First-principles data

crystal	system	theory	remark	result
reaction C₂H₅* + O* → C₂H₄* + OH* on the Ir(100) surface	-	rev-vdW-DF2	this method missed its lab check; a lower path, on which other bonds change too, may exist	Ea relative to separately adsorbed reactants 0.70 eV
reaction Zr(MeCp)* + H* → Zr* + MeCpH* on Al-terminated D023-ZrAl3(110)	MeCpH: 1-methylcyclopentadiene	optB88-vdW//rev-vdW-DF2	the same calculation in rev-vdW-DF2 missed its lab check; the path's real top is probably higher; a lower minimum lies just before the saddle; only an estimate, as no saddle converged	Ea relative to separately adsorbed reactants 2.91 eV
the reaction RhCl(PF3)2* + Al* → Rh(PF3)2* + AlCl* on Rh(211) precovered with 5.6 Al per nm²	1.78 nm² cell	r2SCAN+rVV10//rev-vdW-DF2	the same calculation in rev-vdW-DF2 missed its lab check on clean surfaces' barriers; an adsorbed state may be short-lived; it may split as it lands; the slab's lower magnetic state isn't used	Ea relative to separately adsorbed reactants 0.03 eV
chlorine-assisted abstraction BH₃* + Cl* → BH₂* + HCl* on Mo(321) precovered with 7.2 Cl per nm²	cell cross-section 1.11 nm^2	r2SCAN+rVV10//rev-vdW-DF2	the same calculation in rev-vdW-DF2 missed its lab check on clean surfaces' barriers; the layer rearranges into a higher form than its reference, and a lower one may exist	Ea relative to separately adsorbed reactants 2.38 eV; activation energy of the reverse reaction from the separately adsorbed products 0.70 eV
reaction NH* + O* → OH* + N* on Al/Ru-terminated RuAl(110)	-	RPBE//rev-vdW-DF2	-	Ea relative to separately adsorbed reactants 1.35 eV
reaction MoH2Cp2* + H* → MoHCp2* + H2* on Mo/Si-terminated tetragonal MoSi2(110)	-	RPBE//rev-vdW-DF2	-	Ea relative to separately adsorbed reactants 0.33 eV
formation of Ti(CH₃)Cl₂* and HCl* from Ti(CH₃)Cl₃* and H* on the Si-terminated (021) surface of C49-TiSi₂ (lattice constants a < c < b)	-	RPBE//rev-vdW-DF2	an adsorbed state has a lower form, perhaps behind a barrier; only an estimate, as no saddle converged	Ea relative to separately adsorbed reactants 1.55 eV